crystal	symmetry	system	method	result	lab value
lithium peroxide	P4_2/mnm, tetragonal	(001)-plane biaxial strain: -3%	HSE06 hybrid DFT	length of lattice vector a 4.629 Å; c-axis lattice parameter 3.488 Å; D_calc 2.039 g cm⁻³; avg. NN distance r_NN 1.699 Å; shortest O–neighbor distance in the first coordination shell 1.491 Å; first-shell O bond distance (max.) 1.491 Å	unstrained LiO (P63/mmc): density 2.31 g/cm³
B4PAsSb2	Amm2, orthorhombic	(010)-plane biaxial strain: -0.75%	PET-MAD-S 1.6+D3(BJ) (machine-learned potential)	average κ_L at 300 K 161.9 W m-1 K-1; mean phonon thermal conductivity κ_ph at 300 K, excluding phonon-isotope scattering 191.5 W m-1 K-1	-
Ba2Mg2Se3S	Pmm2, orthorhombic	-	DFT (PBEsol)	m_h* (harmonic average over directions) 0.569 m_e; Hill-averaged shear modulus G_H 23.47 GPa; Hill-averaged Young's modulus 60.31 GPa; highest Γ-point phonon frequency of the simulation cell 305.7 cm⁻¹; excess enthalpy over a mechanical mixture of Pmmn BaMgS2 and Pmmn BaMgSe2 -8.753 meV/atom; isotropic Poisson ratio (VRH) 0.285	-
NOClF4	I4cm, tetragonal	P = 1.5 GPa	r²SCAN+D3(BJ)	mean atomic volume 13.2 Å³ per atom	-
In2GaP3	P3m1, trigonal	(0001)-plane biaxial strain: -2.25%	PBEsol+D3(BJ)	total energy per atom referenced to zero strain 12.27 meV/atom; mean in-plane stress σ_∥ (positive = tensile) -3.733 GPa	-
Ca2Pd	I4/mmm, tetragonal	-	HISS	average v_F 6.934 10⁵ m/s	-
Hf2VAu	P4/mmm, tetragonal	-	PET-OMat-S (machine-learned potential)	Hill-averaged shear modulus G_H 36.67 GPa; Hill-averaged Young's modulus 100.3 GPa; C11 154.1 GPa; C12 111.4 GPa; C13 115.2 GPa; C33 143.0 GPa	-
Zn2Sc3InO8	R-3m, rhombohedral	-	r²SCAN+D3(BJ)-ATM	effective mass of electrons 0.37 m_e	-
Rh2PtNiAl4	R-3m	+3% shear strain between [1-100] and [0001]	DFT (PBEsol)	lowest ω_opt(Γ) (< 0 if imaginary) 95.45 cm⁻¹	-
Mg2LaHgP3	P6_3/mmc, hexagonal	+1.2% [11-20] uniaxial strain	DFT (PBEsol)	average transverse strain -0.371 %	-
SnSi7	I-42m, tetragonal	constrained to the GeSi7 lattice	r2SCAN meta-GGA	avg. NN distance r_NN 2.336 Å; mean distance between the tin site and the 4 closest atoms 2.515 Å	-
RuSn	P63/mmc	-	PET-OMat-S (machine-learned potential)	lowest ω_opt(Γ) (< 0 if imaginary) 124.4 cm⁻¹	-
MgCdZn2S4	R3m, rhombohedral	-3.6% axial strain along [11-20] at fixed cross-section	DFT (PBEsol)	lowest ω_opt(Γ) (< 0 if imaginary) 37.11 cm⁻¹; average high-frequency dielectric constant 5.655; directionally averaged long-wavelength refractive index 2.378	-
Cd4SSe3	Pm, monoclinic	(001)-plane biaxial strain: +1.6%	revTPSS	total energy per atom referenced to zero strain 2.615 meV/atom; mean in-plane stress σ_∥ (positive = tensile) 1.025 GPa	-
ZrTa2C	Cmmm, orthorhombic	(001)-plane biaxial strain: +1%	vdW-DF-cx	mean atomic volume 16.2 Å³ per atom	-
SnGeSi2O8	Cmm2	-	DFT (PBEsol)	formation enthalpy -2.22 eV atom⁻¹	-